Calculated properties

Task: estimate the r2SCAN result for Pd₂Y₆O (space group P2₁/c).
Answer: atomic volume 24.2 Å^3/atom

Q: What does r2SCAN give for InMg₂SbO₆ (space group R3)?
A: The electron effective mass m* is 0.34 m0.

Q: What does HSE06 give for Hg₃K₂Ge₂Se₈ (space group Aea2)?
A: The theoretical electronic band gap is 1.64 eV.

Q: What does r2SCAN give for Y3Ni2Ge3 (space group Cmcm)?
A: The EFG Vzz (Ni) is 3.10 ×10²¹ V/m², the Ni quadrupolar asymmetry parameter ηQ is 0.67, the magnitude of CQ(Ni) is 12.2 MHz and the highest-frequency Ni NQR line is 6.52 MHz.